With hybrid DFT (HSE06), we obtain for the Ga$_{\mathrm{Al}}$–Li$_{\mathrm{Al}}$ center in AlN (charge 0, spin 1, about Cs symmetry, nucleus: N with 2 Al at 1.89 Å, 1 Ga at 1.93 Å and 1 Li at 2.27 Å, 3.46 Å from the atom with the most spin) a ¹⁴N Fermi contact hyperfine constant of 11.3 MHz, a nitrogen-14 anisotropic hyperfine parameter (A∥ − a)/2 of 17.0 MHz, a ¹⁴N nuclear quadrupole coupling constant of 4.99 MHz, a η$_{EFG}$ of 0.29, a net spin within the atom's Voronoi cell of 0.729 electrons and a site-projected net spin of s character (PAW sphere) of 0.017 electrons.